First-principles data

DFT-r2SCAN predicts that an In atom (bonded to 6 O; 2.69 Å from the defect) at interstitial H (charge -1; as a hydroxyl; nearest metals In at 2.5 Å, In at 2.7 Å, Zn at 2.7 Å, In at 2.7 Å and In at 2.9 Å) in InGaZnO4 in a low-density amorphous state at 5.53 g/cm³ (remark: such values missed their lab check, which had only other elements; a learned potential made the glass; metals trap two of the electrons, and in HSE06 such forms are almost never as stable as charge +1; includes a lasting rearrangement of the glass) has an indium-115 quadrupolar coupling C_Q of 148 MHz and an asymmetry parameter of the nuclear quadrupole interaction of 0.38.